Calculated properties

* TaCsCl₆ (C2/c): r²SCAN+rVV10 shifted to the HSE06 gap refractive index at 589 nm for light polarized nearly perpendicular to the ab plane 1.99, refractive index along the b axis at 589 nm 2.00, index of refraction at 3° to the a-axis for a wavelength of 589 nm 2.01
* Na2ScTiS4 (P2/m): r2SCAN density-of-states mass of conduction electrons 1.1 mₑ, N_C (300 K) 2.9e+19 per cm³, separation between the lowest conduction band and the next one of the same spin 0.29 eV, effective mass of holes 2.6 mₑ, hole DOS mass m_dh 4.9 mₑ, N_v at 300 K 2.7e+20 per cm³
* SnNaAsSe₃ (P2₁/m): r²SCAN+rVV10 V_zz at the As nucleus -4.05 ×10²¹ V/m², (V_xx − V_yy)/V_zz at the As site 0.18, size of the As NMR quadrupolar coupling C_Q 30.5 MHz, As NQR frequency ν_NQR (highest line) 15.3 MHz
* IrCoV₂Si₂ (Pm): r²SCAN shifted to the HSE06 gap theoretical absorption onset relative to the band gap 0.50 eV, direct absorption onset at α = 10 μm⁻¹ 2.02 eV, direct-transition absorption coefficient α(589 nm) 21 per μm, ideal solar conversion efficiency of a 0.5 micron thick PV cell without phonon-assisted absorption 20.7 %